Simulation summary

LaMgCu2Zn (No. 119) was studied in r2SCAN, where its states at the Fermi level per eV per atom of its element (La 5d) equals 1.25, its states at the Fermi level per eV per atom of its element (La 4f) equals 0.14, its states at the Fermi level per eV per atom of its element (Cu 3d) equals 0.089 and its states at the Fermi level per eV per atom of its element (Zn 3d) equals 0.007.
GdPdSb (P63mc) was studied in r2SCAN, where its bulk modulus equals 92 GPa.
Within r2SCAN, CaLa5In6 (No. 65) is found to have a permittivity at 633 nm (ε1) of -4.7 and a permittivity at 633 nm (ε2) of 25.
Within r²SCAN+rVV10, hexagonal Na3Bi (No. 194) is found to have an electrons per atom (filled shells, Bi 6s) of 1.8, a band centre from the valence band top (filled shells, Bi 6s) of -9.61 eV, an electrons per atom (filled shells, Bi 6p) of 4.7 and a band centre from the valence band top (filled shells, Bi 6p) of -0.98 eV.